Computed values

## gaseous tBuCl, name: tert-butyl chloride
CCSD(T)//ωB97X-D3(BJ) results
remark: the ion is at best metastable
adiabatic ionization energy: 10.46 eV

## Si(100)-(2×1) passivated with one Cl per dimer atom (two per dimer), etch step (*Si)SiCl3 + HCl(g) → *SiH + SiCl4(g) (HCl breaking the last Si-Si back bond; once the site has reacted with 2 Cl2; Ge in place of one of the site's Si neighbours), 1.18 nm² surface cell
rev-vdW-DF2//r²SCAN+rVV10 results
remark: not checked against measurements; includes the strain of a crowded layer
adsorption energy before reaction (negative if bound): -0.21 eV

## isolated neutral Ca–Lu atom pair, lowest potential curve found, separated-atom asymptote set to zero
scalar-relativistic MP2 results
remark: not checked against measurements
interaction energy (1.6 Å apart): 14.01 eV
interaction energy (1.8 Å apart): 7.520 eV
interaction energy (2 Å apart): 4.219 eV
interaction energy (2.6 Å apart): 1.221 eV
interaction energy (2.8 Å apart): 0.840 eV

## hexagonal Ru (space group P6₃/mmc), substitutional lead dopant (Pb_Ru)
r2SCAN results
relaxation volume (216-site supercell): 8.8 Å³
distance from the defect atom to the nearest Ru atom: 2.74 Å
Bader charge of the Pb defect atom: 0.33 e